DFT results

With DFT-r2SCAN, we obtain for U3Si [Pm-3m] a net magnetization of 0.41 Bohr magnetons per atom. With r2SCAN+U, we obtain for CaMn2O4 [P-1, No. 2] a net magnetization of 0.00 Bohr magnetons per atom. Calculations on Ba2NiPt4Sb3 [P-4m2, No. 115] with DFT-r2SCAN yield a net magnetization of 0.00 Bohr magnetons per atom. Calculations on RbV3F9 [P6/mmm, No. 191] with r2SCAN+U yield a net magnetization of 0.54 Bohr magnetons per atom. With DFT-r2SCAN, we obtain for Cr2Ni9Pd [P4/mmm, No. 123] a net magnetization of 0.37 Bohr magnetons per atom. With DFT-r2SCAN, we obtain for VPd6Cu2 [C2/m, No. 12] a net magnetization of 0.00 Bohr magnetons per atom. With r2SCAN+rVV10, we obtain for BaSr2MnS4 [Cmcm] a net magnetization of 0.00 Bohr magnetons per atom. Calculations on Na2AmAtO6 [R-3, No. 148] with DFT-r2SCAN yield a net magnetization of 0.00 Bohr magnetons per atom. With r2SCAN+rVV10, we obtain for La8SiAs5 [I-4, No. 82] a net magnetization of 0.00 Bohr magnetons per atom. Calculations on Ac3Be2CrO8 [P-3m1, No. 164] with r2SCAN+U yield a net magnetization of 0.00 Bohr magnetons per atom. With DFT-r2SCAN, we obtain for BiInIrO6 [P-31c, No. 163] a net magnetization of 0.00 Bohr magnetons per atom. With DFT-r2SCAN, we obtain for Co5Ga [C2/m, No. 12] a net magnetization of 1.44 Bohr magnetons per atom.